Pt at the Si position in alpha-quartz silica (charge +1, spin 1/2, about C2 symmetry, nucleus: O with 1 Si at 1.68 Å and 1 Pt at 1.83 Å, 1.83 Å from the atom with the most spin, mean of 2 alike) was studied in DD-PBE0 on HSE06 geometries (remark: the ground state is unsure), where its a_iso(¹⁷O) equals 2.28 MHz, its oxygen-17 anisotropic hyperfine constant b, defined by A∥ = a + 2b equals -25.9 MHz, its e²qQ/h for ¹⁷O equals -7.71 MHz and its N↑ − N↓ in the atom's Voronoi cell equals 0.054 electrons.